Calculated properties

hexagonal ZnS, uniaxial strain ε = +0.5% along [0001] by MS2 → E_strain 0.130 meV per atom, applied uniaxial stress (σ > 0 for tension) 0.616 GPa